{"compound": "bare (001)-oriented C54 TiSi2 compared to amorphous HfO2 having 6.7 OH sites per square nanometer", "system": "initial uptake of tetrakis(dimethylamido)hafnium after the inhibitor butylphosphonic acid (100 Pa; a full layer wherever it stays), precursor supplied at 10 Pa", "method": "transition-state theory on optB88-vdW//r2SCAN+rVV10 (no better than guessing on published processes)", "remark": "r2SCAN+rVV10 missed its lab check on sticking probabilities; first steps on ideal surfaces, not a film's selectivity; one patch of a glass that a learned potential made; the slab has a lower form; this approach missed its lab check on selectivity; uptake on HfO2 is rough; uptake on TiSi2(001) is rough", "lg of the uptake rate on TiSi2(001) relative to that on HfO2, at 150 °C": 3.5, "lg of the uptake rate on TiSi2(001) relative to that on HfO2, at 250 °C": 3.0}